First-principles data

The (100) face of HgZnSeTe [#31] (film 8.5 angstroms in thickness) was studied in HSE06, where its computed direct band gap equals 1.903 eV. W incorporated on the Nb sublattice in TaNbN [#164] (1 out of 8) was studied in LDA, where its average DOS within approximately ±0.4 eV of the Fermi level equals 0.448 states/eV per atom. The (11-20) surface of La2Sc3 [R-3m] (5.1 Å film) was studied in HSE06 (remark: doubtful: it includes the strain energy of another functional's geometry), where its E_surf equals 1.0 J/m². Bi4Y3InO12 [P1] was studied in r2SCAN, where its photon energy at which the absorption coefficient reaches 10 μm⁻¹ equals 3.784 eV, its R at 589 nm equals 16.80 %, its n(589 nm) equals 2.389, its optical constant k at λ = 589 nm equals 0.000, its n(193 nm) equals 2.239 and its optical constant k at λ = 193 nm equals 1.467. Within LDA, Fe substituting for Al (site 1 of 3) in In3Al3NP5 [P3m1] (1 in 9) (remark: doubtful: the moment doesn't fit the electron count, so bands are partly filled on this k-mesh) is found to have a total magnetization of the cell of 4.62 Bohr magnetons and a highest spin moment of any atom of 3.079 Bohr magnetons. A sheet of Hf2TaS3Se3 [R3] (1 layer) was studied in rVV10, where its enthalpy of formation equals -1.2 eV per atom. The (001) surface of CsKO [C2/m] (13.5 Å film) was studied in PBEsol, where its E_surf equals 0.2 J/m². TaNb2Mo3 [Cmmm] was studied in BEEF-vdW, where its average DOS within approximately ±0.4 eV of the Fermi level equals 0.774 states/eV per atom.